* Pd4Au3Bi (I4/mmm): r2SCAN Bi 6p PDOS per atom integrated over occupied states 3.1, barycentre of the filled part of the Bi 6p band referenced to the Fermi energy -4.36 eV
* La2RuInC (P4/mmm): r2SCAN mean Bader basin volume V_Bader of La 22.9 Å^3, mean Bader basin volume V_Bader of Ru 24.6 Å^3, mean Bader basin volume V_Bader of In 32.5 Å^3, mean Bader basin volume V_Bader of C 13.2 Å^3
* NaInI4 (P21/c): r2SCAN+rVV10 calculated band-gap energy 2.71 eV
* Mg2CdTe3 (Cc): HSE06 calculated band-gap energy 2.71 eV